First-principles data

Crystal & Symmetry & System & observed & Method & Remark & Result \\
\hline
SnSe, doped with 10^17 cm⁻³ Na, grown at 500 °C with anion share 1 & - & - & - & VASP (PBEsol with hybrid band edges) & - & log₁₀ of the valence-band hole concentration in cm⁻³ 19.00; log10 of the solubility limit in cm⁻³ 20.05; supersaturation of the dopant -0.641 eV \\
SiC: 4H-SiC with 3 H added and 1 Si removed, in charge state +1, structure ea6094 & - & - & - & our DFT code (PBEsol) & - & energy relative to the starting structure -9.36 eV \\
HfO2: the (−111) surface of monoclinic HfO2 with 5 F and 1 H added, and 2 O removed, structure e0f8da & - & - & - & our DFT code (PBEsol) & - & energy relative to the starting structure -0.23 eV \\
RbPrSe2 & R-3m, No. 166 & - & - & r2SCAN+rVV10 & 4f moments left out & magnetic moment 0.00 μ_B/atom \\
BaRuGe & P4/nmm & - & - & DFT-PBE & - & enthalpy of formation -0.44 eV/atom \\
GeH3I & - & - & - & Quantum ESPRESSO (B86bPBE-XDM) & - & lattice binding energy 63.0 kJ mol⁻¹; molar volume 52.6 cm³/mol; ρ 3.85 g/cm^3 \\
Ba3Pb5 & Cmcm & - & density 8.39 g/cm³ (Pu3Pd5 type, X-ray diffraction) & DFT-PBE & - & ρ 7.92 g/cm^3; decomposition energy (negative if stable) -17 meV/atom; energy of cohesion 3.07 eV/atom; DOS at EF 0.55 per eV per atom \\
Si: the Si(001) surface with 1 C, 2 Cl and 1 Si added, structure bc866a & - & - & - & our DFT code (PBEsol) & - & energy relative to the starting structure -0.09 eV \\
Ta7Mo2Bi & P4/nmm, No. 129 & - & - & r2SCAN+rVV10 & - & magnetic moment 0.00 μ_B/atom \\
Au/Pd(100) system at a strain of +2%, a growth temperature of 280 K and a deposition flux of 0.001 monolayers/s & - & - & - & VASP (PBE) & - & activation energy for terrace diffusion 0.644 eV; barrier for diffusion down a step 0.518 eV; log10 of the number of islands per cm² 12.83; share of the seed surface remaining bare after 1 ML of growth 2.77 %; fraction of atoms incorporated into the seed layer by exchange 0.0 % \\
(100) TiRh2Cu surface & P4/mmm, No. 123 & - & - & DFT (r2SCAN) & - & γ_surf 2.30 J/m2 \\
(100) La2Ru2Al surface & C2/c, No. 15 & - & - & DFT (r2SCAN) & - & work function Φ 2.71 eV \\
K2CuVSe4 & Fddd & - & - & DFT (r2SCAN) & - & ε_elec from r2SCAN 5.73 \\
CaAlSi & P63/mmc & - & - & DFT (r2SCAN) & - & cell volume per atom 22.3 Å³ per atom \\
Sc on nitride planes Al·Al·Al·Al·Al·Al·Al·Al·Al·Al·Ga·Ga on GaN at +0% strain, In in channel plane 3 & - & - & - & our DFT code (PBE) & planes in order from the GaN & 2DEG density 26.6 10¹²/cm²; avg. barrier height 1.63 eV; minimum nitride-plane buckling 0.58 angstrom; depth of the two-dimensional electron system (2DES) 5.82 angstrom; energy spacing of the quantised sub-bands 0.966 eV \\
BaZnBr4 & I41/a, No. 88 & - & - & DD-RSH-CAM with spin-orbit coupling & - & computed bandgap 6.33 eV \\
ScAlAs2 & P3m1, No. 156 & - & - & HSE06+D3 & - & enthalpy of formation -0.84 eV/atom \\
Ag2Si2O5 & Pc, No. 7 & start: r²SCAN & - & G₀W₀@r2SCAN & - & minimum direct gap from r²SCAN-based G₀W₀ 3.88 eV; difference between the direct and fundamental band gaps (G0W0 from r2SCAN) 0.29 eV \\
cation-initiated InAs on In2PAs under +0% strain & - & - & - & our DFT code (r2SCAN) & positive if it keeps its carrier in the second material & VBO -0.196 eV; CBO -0.272 eV \\
La3Mg3Ni2Au & P-62m, No. 189 & compare: mixture & - & DFT-PBEsol & - & volume calculated with the PBEsol functional 22.31 Å³ per atom; E_f (PBEsol) -0.370 eV/atom \\
CaBiO2Br & Cmcm, No. 63 & - & - & DFT (r2SCAN) & - & enthalpy of formation -2.12 eV/atom \\
SrCa2YNi8 & R3m, No. 160 & - & - & DFT (r2SCAN) & the magnetic order is undecided & magnetic moment 0.11 μ_B/atom \\
BaSi & Cmcm, No. 63 & - & - & r2SCAN+rVV10 & - & magnetic moment 0.00 μ_B/atom \\
Rh3PbB & Pm-3m, No. 221 & compare: mixture & - & RPBE against the same mixture & - & RPBE formation energy with respect to the mixture of competing phases 38 meV/atom \\
TiC/1.8 nm HfO2/0.7 nm SiO2 (O-plane vacancies: 3, contact-plane vacancies: 4, 2nd plane: 4 N) & - & - & - & DFT-PBEsol & - & work of separation 10.5 J/m2 \\
CaCuAs & P63/mmc, No. 194 & - & - & DFT (r2SCAN) & - & computed bandgap 0.12 eV \\
LaGdAc2O6 & Pm & - & - & DFT (r2SCAN) & - & largest atom-resolved magnetic moment 6.85 μB \\
Ca3Ti2Ta2N8 & C2/m, No. 12 & - & - & hybrid DFT (HSE06) & - & computed bandgap 1.68 eV \\
AcRh6GaGe3 & I4mm, No. 107 & - & - & DFT (r2SCAN) & - & ρ 9.83 g/cm^3; decomposition energy (negative if stable) 137 meV/atom; energy of cohesion 5.20 eV/atom; DOS at EF 0.40 per eV per atom \\
Rb2ZrO3 & Pnma, No. 62 & - & - & DFT (r2SCAN) & - & enthalpy of formation -2.67 eV/atom \\
Ca3H2F4 & P-3m1, No. 164 & La atom occupying a Ca lattice site & - & the study of a defect in HSE06 (on r2SCAN+rVV10's structures) & - & EC − ED of the dopant (HSE06) 1.53 eV; defect acceptor ionization energy EA − EV calculated with HSE06 5.38 eV; HSE06 ionization energy of the deepest defect level, measured from the nearer band edge 1.53 eV \\
Na2TaIrSb2 & P-4m2 & - & - & r2SCAN+rVV10 & - & enthalpy of formation -0.27 eV/atom \\